Computed values

* wurtzite ZnO [P63mc], Pd on Zn's site, charge +1, spin 3/2, about C3v symmetry, nucleus: Zn with 4 O at 1.95 to 2.02 Å, 3.24 Å from the atom with the most spin, mean of 3 alike: PBEsol on HSE06 geometries (remark: the isotropic part lacks core polarization) ⁶⁷Zn isotropic hyperfine interaction A_iso -1.63 MHz, axial hyperfine parameter b(⁶⁷Zn) (where A∥ = a + 2b) 0.32 MHz